r²SCAN gives TiZrCd₂O₆ (R3, rhombohedral) (remark: doubtful: it includes the strain energy of another functional's geometry) an energy of mixing from CdZrO3 and CdTiO3 in the R32 structure of -1.279 meV/atom.